First-principles data

r2SCAN predicts that Mn$_2$Ir in I4/mmm has a V/N of 14.1 Å^3/atom.
PBEsol gives Nb$_4$CrC$_4$ in I4/m a V/N of 11.4 Å^3/atom.
r2SCAN predicts that NiSi$_9$ in Cmcm has a V/N of 18.8 Å^3/atom.
r2SCAN+U predicts that Mg$_{12}$Ni$_3$O$_{16}$ in I4/mmm has a V/N of 9.4 Å^3/atom.